## Al in place of one Ru atom 4.2 Å below the Al/Ru-terminated RuAl(110) surface
rev-vdW-DF2 results
remark: this method missed its lab check on pure metals
Al-for-Ru substitution energy vs. solid aluminum and ruthenium: 0.30 eV

## dissociative attachment of a free electron to CHFI (gas phase, products CHI⁻ and F)
CCSD(T)//ωB97X-D3(BJ) results
remark: not checked against measurements
thermodynamic energy threshold E<sub>thr</sub> at 0 K: 3.04 eV

## GaAs (F-43m) with Sn on 3.7% of the Ga sites (8.1×10²⁰ cm⁻³), periodic array of neutral dopants, at the undoped r2SCAN lattice, no spin-orbit coupling
TASK on r2SCAN geometries results
remark: the same calculation in HSE06 missed its lab check; the sampled k-points may miss some valleys
upward shift of the absorption onset energy (pristine host, same electron density, uniform neutralising background): 0.741 eV
m*<sub>e</sub>,opt of the undoped host at matched carrier density with jellium compensation: 0.213 m_e
Drude plasma frequency of the pristine host with the same electron concentration and a uniform compensating background: 2.29 eV

## Nb<sub>4</sub>O<sub>5</sub> (#137)
RPBE//rev-vdW-DF2 results
remark: not checked against measurements; open d shells are described poorly without a U
Gibbs free energy of formation at 200 °C from solid Nb and O<sub>2</sub> gas at 1 bar (harmonic approximation): -1.691 eV atom⁻¹
Gibbs free energy of formation at 300 °C from solid Nb and O<sub>2</sub> gas at 1 bar (harmonic approximation): -1.635 eV atom⁻¹
Gibbs free energy of formation at 400 °C from solid Nb and O<sub>2</sub> gas at 1 bar (harmonic approximation): -1.580 eV atom⁻¹

## underdense amorphous InGaZnO<sub>4</sub> of density 5.53 g/cm³, In atom (bonded to 4 O; 3.39 Å from the defect) at an O vacancy (charge 0; the missing O was bonded to 1 In, 1 Ga and 1 Zn; nearest metals Zn at 2.2 Å, In at 2.2 Å, Ga at 2.6 Å, Zn at 3.2 Å and Zn at 3.3 Å)
HSE06 on r2SCAN geometries results
remark: such values missed their lab check, which had only other elements; a learned potential made the glass; it may ionize in a larger cell; the sign means little, as η is near 1
C_Q (e²qQ/h) of ¹¹⁵In: -307 MHz

## gaseous AsPh, name: phenylarsenic
ωB97M-V//ωB97X-D3(BJ) results
remark: not checked against measurements
AEA: 1.17 eV

## N<sub>2</sub>H<sub>4</sub> adsorbed on F-precovered Ir(111) with 7.8 F atoms per nm², simulation cell of 1.03 nm² in the surface plane
rev-vdW-DF2 results
net QTAIM charge on the adsorbate: 0.58 e
work function shift upon adsorption: -1.15 eV
maximum harmonic vibrational wavenumber of the adsorbate: 3329 1/cm

## bulk HfF4 (C2/c), etch reaction HfF4(s) + CH3OH(g) → HfF3(OCH3)(g) + HF(g)
r2SCAN+rVV10 results
overall reaction energy, normalised to the number of atoms removed: 3.09 eV